Calculations on Na2Pb3ZrTe6 in C2/m, No. 12 with r2SCAN+rVV10 yield a formation energy of -0.78 eV per atom.
With r2SCAN+U, we obtain for KPuI4 in Cmc2_1, No. 36 a formation energy of -1.51 eV per atom.
With r2SCAN, we obtain for SrFeGaP in P4/nmm, No. 129 a formation energy of -0.60 eV per atom.
With r2SCAN, we obtain for V2Mn in I4/mmm, No. 139 a formation energy of -0.14 eV per atom.
Calculations on C19H20O4 in P1, No. 1 with r2SCAN+rVV10 yield a formation energy of -0.22 eV per atom.
With r2SCAN, we obtain for PuZn3P3 in Cmcm, No. 63 a formation energy of -0.68 eV per atom.
Calculations on Ra2MnCl6 in P2_1/c, No. 14 with r2SCAN+U+rVV10 yield a formation energy of -2.47 eV per atom.
Calculations on La7FeBr12 in R-3, No. 148 with r2SCAN+rVV10 yield a formation energy of -1.84 eV per atom.
With r2SCAN, we obtain for Ru2InSn in Fm-3m, No. 225 a formation energy of -0.08 eV per atom.
With r2SCAN, we obtain for LuNiGe2 in Cmcm, No. 63 a formation energy of -0.63 eV per atom.
With r2SCAN+rVV10, we obtain for C15H11ClLiN3O4 in P-1, No. 2 a formation energy of -0.10 eV per atom.
With r2SCAN, we obtain for FeGeOSe in P2_12_12_1, No. 19 a formation energy of -0.70 eV per atom.